Computed values

Compound; Space group; Functional; Result
Li2In5; C2/m; r2SCAN meta-GGA; net moment 0.00 μB/atom
Co2TiSi; Fm-3m; r2SCAN, quasi-harmonic to first order; "mean linear thermal expansion at 300 K by r2SCAN 8.0 10⁻⁶/K; mean linear thermal expansion from 300 to 1000 K by r2SCAN 8.7 10⁻⁶/K; mean Grüneisen parameter at 300 K by r2SCAN 1.62; thermal pressure coefficient at 300 K by r2SCAN 5.09 MPa/K"